Computed values

| formula | space group | case | functional | remark | result |
|---|---|---|---|---|---|
| Sr₂OS | No. 166 | - | optB88-vdW | - | V/N 22.0 Å³ per atom |
| CsOsF₆ | No. 148 | - | DFT (LDA) | - | largest atomic spin magnetic moment 1.909 μB |
| ordered Ga₀.₃₇₅Al₀.₆₂₅As₀.₅P₀.₅ | No. 160 | - | DFT-PBEsol | - | compression modulus 78 GPa |
| BaAgP | No. 109 | - | DFT-PBEsol | - | cell parameter a 4.431 Å; cell length c 15.25 Å; density ρ 6.126 g cm⁻³; average nearest-neighbor distance ⟨d_NN⟩ 2.816 Å |
| CoPb₂ | No. 140 | in the unit cell of CoSn₂ | hybrid DFT (HSE06) | - | theoretical E_g 0.00 eV |
| Zn₂Si | No. 225 | biaxially strained by -2% in the (001) plane | r2SCAN+D4 | - | density of states within about 0.2 eV of the Fermi energy 0.189 states/eV per atom; mean carrier speed at the Fermi energy 9.994 10⁵ m/s; strain-induced change in total energy 3.392 meV atom⁻¹; average of the two in-plane principal stresses (tension taken as positive) -2.216 GPa |
| MgTiCuIn | No. 99 | - | HSEsol | - | V/N 17.2 Å³ per atom |
| LiNbO3-type ZnSnO₃ | No. 161 | uniaxial [0001] strain of +2.25%, laterally clamped | DFT (r2SCAN) | - | frequency of the lowest Γ-point optical mode (negative values denote imaginary frequencies) 99.34 cm^-1; mean high-frequency relative permittivity 4.398; orientationally averaged refractive index in the long-wavelength limit 2.097 |
| In₂AlAs₂Sb | No. 119 | at p = 6 GPa | DFT (r2SCAN) | without LO-TO splitting | highest phonon wavenumber at q = 0 (without LO–TO splitting) 361 cm^-1 |
| ferroelectric LiNbO₃ | No. 161 | under biaxial strain of +1% in the (0001) plane, other dimensions fixed | DFT (r2SCAN) | - | strain-induced change in total energy 1.720 meV atom⁻¹; average of the two in-plane principal stresses (tension taken as positive) 2.525 GPa |
| TaSnS₃Te | No. 156 | - | r2SCAN+D3(BJ) | - | frequency of the lowest Γ-point optical mode (negative values denote imaginary frequencies) 12.91 cm^-1 |
| ordered Sr₀.₅Ca₀.₅S | No. 166 | biaxially strained by +2% in the (101̄0) plane | AM05 | - | strain-induced change in total energy 6.556 meV atom⁻¹; average of the two in-plane principal stresses (tension taken as positive) 2.059 GPa |
| YPb₂ | No. 63 | - | DFT (r2SCAN) | - | maximum first-shell bond length around yttrium 3.965 Å |
| ordered FrTlI₁.₅Br₀.₅ | No. 6 | +1% axial strain in the [001] direction | hybrid DFT (HSE06) | without LO-TO splitting | highest phonon wavenumber at q = 0 (without LO–TO splitting) 69 cm^-1 |
| HfRuCoZn | No. 216 | in the unit cell of HfRuCoAl | DFT-PBEsol | - | average nearest-neighbor distance ⟨d_NN⟩ 2.636 Å; average Zn-site bond length (8 nearest neighbors) 2.636 Å |
| Sr₂GeO₄ | No. 40 | biaxially strained by -3% in the (010) plane | TASK | - | theoretical direct gap E_g,dir 5.468 eV |